DFT results

HISS predicts that AlInSi2S6 in Cm has a theoretical band gap of 2.3 eV.
DFT-HSE06 gives MgYAl4 in Immm a theoretical band gap of 0.0 eV.
GLLB-SC predicts that SnGe2S6 in C2/c has a me* of 0.51 m₀.
DFT-PBEsol predicts that B3As2Sb in P3m1 has a bulk modulus of 125 GPa.
DFT-r2SCAN gives TiMoSi3C5 in P3m1 ((0001) in-plane biaxial strain of +2%) a V/N of 12 Å^3/atom.
B3LYP gives Ba3S2Se in P-3m1 a theoretical direct band gap of 3.612 eV.
DFT-PBEsol predicts that Ca4AsSeSCl in I-4m2 (uniaxial strain ∥ [100]: -1%) (remark: without LO-TO splitting) has a highest-frequency Γ mode without LO–TO splitting of 233 cm⁻¹.
PET-MAD-S 1.6 (machine-learned potential) predicts that Mg2ZnAs2 in P3m1 ((0001) in-plane biaxial strain of -0.75%) has a V/N of 20 Å^3/atom.
DFT-r2SCAN gives Fr2AgCl5 in P4/mmm a single-crystal elastic constant C33 of 24.18 GPa, a single-crystal elastic constant C44 of 8.29 GPa, a Voigt-Reuss-Hill Poisson ratio ν_VRH of 0.264, a polycrystalline longitudinal elastic wave velocity vl of 2.188 km s⁻¹, a speed of sound (shear waves, polycrystal) of 1.239 km s⁻¹ and a θD from elastic constants of 125.1 K.
DFT-r2SCAN predicts that TaVMoRu in P4mm ((100) in-plane biaxial strain of +1.5%) has a mean density of states in a window of roughly ±0.2 eV centred on EF of 0.399 states/eV per atom, an average electron speed at the Fermi level of 3.794 10⁵ m/s, an E_strain of 10.66 meV/atom and a mean in-plane stress σ∥ (positive = tensile) of 7.315 GPa.
SCAN gives YTaAl4 in F-43m a mean density of states in a window of roughly ±0.2 eV centred on EF of 0.280 states/eV per atom.
rVV10 gives Al4TeS3 in Cm a formation energy of -0.8 eV atom⁻¹.